- bare TiN(100), tris(cyclopentadienyl)lanthanum adsorbed on a full inhibitor layer of aniline (bound by aniline → C6H6N* + ½ H2; 4.5 per nm²), 1.78 nm² cell: transition-state theory on rev-vdW-DF2//r2SCAN+rVV10 (remark: not checked against measurements; its electronic state is in doubt; with estimated vibrations) Arrhenius activation energy of molecular desorption (250 °C) 0.58 eV, log10 of the rate constant of molecular desorption in s⁻¹ (150 °C) 10.6, log10 of the rate constant of molecular desorption in s⁻¹ (250 °C) 11.9, log10 of the rate constant of molecular desorption in s⁻¹ (350 °C) 12.8
- amorphous HfO2 with 6.7 OH per nm², carrying the product of Mo(cht)(CO)3 → Mo(cht)(CO)2* + CO, reaction Mo(cht)(CO)2* + H2 → Mo(cht)(CO)2(H2) (which leaves the surface), 1.19 nm² cell, gas at 10 Pa: transition-state theory on optB88-vdW//r2SCAN+rVV10 (remark: not checked against measurements; a higher saddle may lie on the way; one patch of a glass that a learned potential made; the precursor's own reaction is doubtful; the reference surface relaxed to a lower form; the surface rearranged as it relaxed) Arrhenius activation energy of the reaction from the adsorbed state (250 °C) 0.77 eV, log10 of the rate constant of the reaction from the adsorbed state in s⁻¹ (250 °C) 4.3, log10 of the reverse rate constant in s⁻¹ (250 °C) 7.2, log10 of the reaction probability per collision (250 °C) -8.7